Calculated properties

non-crystalline Al2O3 with F, in reconstructed form, recoil ejection of F from the surface, F bonded to 2 Al atoms of the slab and 1.58 Å lower than the highest atom, initial velocity along the outward normal, 1.11 nm² supercell, T = 0 K / RPBE on r2SCAN geometries (remark: not checked against measurements; a learned potential made the glass) / neutral F removal energy at frozen geometry: 7.07 eV
initially clean Ge(100)-p(2×2) (asymmetric dimers) with 6.3 Br/nm² added, recoil ejection of Br from the surface, T = 0 K, cell area A = 1.28 nm², outward recoil ⊥ surface, outermost Br bound to 1 surface Ge / PBEsol on r2SCAN geometries (remark: the same calculation in r2SCAN missed its lab check on differences between elements' cohesive energies) / neutral Br removal energy at frozen geometry: 3.33 eV
molybdenum (110) (clean starting surface, added sulfur coverage 1.2 nm⁻²), recoil ejection of MoS from the surface, kick along the outward normal to the group MoS as a whole with ligands that it shared with its neighbours, which has 10 Mo-Mo and 3 S-Mo bonds to the surface and whose Mo lies 1.66 Å below the highest atom, 0.84 nm² cell at 0 K / r2SCAN (remark: this method missed its lab check on differences between elements' cohesive energies) / rigid separation energy of neutral MoS from the surface (no atoms relaxed): 11.34 eV
NH2/H co-terminated Si(100)-(2×1), one of each per dimer, NH2 aligned on one side of the row, recoil ejection of Si from the surface, surface-normal outward recoil, Si with 4 Si-Si bonds to the surface, 3.49 Å below the topmost atom, lateral cell 1.18 nm², 0 K / r2SCAN (remark: this method missed its lab check on differences between elements' cohesive energies) / neutral Si removal energy at frozen geometry: 8.92 eV
monoclinic HfO2(-111) after chlorination, with terminal and bridging Cl densities of 2.3 and 6.9 per nm², recoil ejection of HfCl from the surface, kick away from the surface along its normal, on HfCl as a whole incl. bridging ligands, 4 Hf-O, 2 Hf-Cl and 2 Cl-Hf anchoring bonds, Hf 2.16 Å below the topmost atom, 1.31 nm² cell, 0 K / r2SCAN+rVV10 on r2SCAN geometries (remark: not checked against measurements) / rigid separation energy of neutral HfCl from the surface (no atoms relaxed): 19.51 eV
1L MoS2 with 2.9 F_S substitutions per nm², recoil ejection of MoF from the surface, whole MoF group kicked away from the surface along its normal, ligands shared with neighbours included, 5 Mo-S and 1 F-Mo surface bonds, Mo 1.53 Å below the topmost atom, 1.40 nm² slab cell at 0 K / PBEsol on r2SCAN geometries (remark: not checked against measurements) / rigid separation energy of neutral MoF from the surface (no atoms relaxed): 12.66 eV